Simulation summary

formula  space group  lab value  method  result
Sc2S2Te  P-3m1  -  PET-OMat-S (machine-learned potential)  shear modulus (Hill average) 21.35 GPa; Young's modulus (Hill average) 57.82 GPa; elastic constant C11 91.91 GPa; elastic constant C12 57.18 GPa; elastic constant C13 50.70 GPa; elastic constant C33 94.99 GPa
orthorhombic La2BaO4  Cmcm  -  r²SCAN  longest distance from La to its first shell of neighbours 2.564 Å
cubic Kr  Fm-3m  Kr (solid, Fm-3m): electron mass = 0.5 m_e (from Wannier series of methyl iodide impurity, impurity absorption spectra)  rVV10  electron effective mass 0.42 electron masses
orthorhombic Cu5FeZr6  Immm  -  GGA-PBEsol  formation energy -0.1 eV per atom